DFT results

compound	space group	method	calculated density [g/cm³]	energy relative to competing phases [meV atom⁻¹]	cohesive energy (E_coh) [eV atom⁻¹]	DOS(EF) [per eV per atom]
Mn3GeN	I4/mcm	r2SCAN	6.66	9	4.06	0.39